RbRhIO₆ (P312) was studied in r2SCAN meta-GGA, where its hole effective mass m_h* in the (001) plane equals 3.5 m_0 and its hole eff. mass (c direction) equals 21 m_0.
Within r2SCAN+U, CrVO4-type VPO4 (Cmcm) is found to have an effective electron mass in the b direction of 2.8 m_0, an electron effective mass m_e* along the c direction of 4.2 m_0 and an effective mass of electrons along the crystallographic a axis of 7.3 m_0.
Within r2SCAN meta-GGA, CrPt₂Au (P4/mmm) is found to have a 3d-projected electron count per Cr site in the occupied bands of 4.9, a normalized first moment of the occupied Cr 3d projected density of states about E_F of -1.84 eV, a 5d-projected electron count per Pt site in the occupied bands of 9.0, a normalized first moment of the occupied Pt 5d projected density of states about E_F of -3.19 eV, a 5d-projected electron count per Au site in the occupied bands of 9.6 and a normalized first moment of the occupied Au 5d projected density of states about E_F of -4.75 eV.
NaBNH5 (Pbca) was studied in r2SCAN+rVV10, where its formation energy from the elements equals -0.42 eV/atom.